Calculations on A15 Cr3Si with TPSS (remark: doubtful: it includes the strain energy of another functional's geometry) yield a ΔE_f of -0.36 eV per atom. In the lab, Cr3Si (Pm-3n) shows a formation enthalpy of -33.7 kcal/mol (298 K). Calculations on HfSi2CGe2 [P3m1] with PET-MAD-S 1.6 (machine-learned potential) yield a ΔE_f of 0.23 eV per atom. With WC, we obtain for PdNiGeSi [No. 31] (remark: doubtful: it includes the strain energy of another functional's geometry) a ΔE_f of -0.45 eV per atom. Calculations on WFeB [No. 69] with DFT-PBE yield a ΔE_f of -0.14 eV per atom.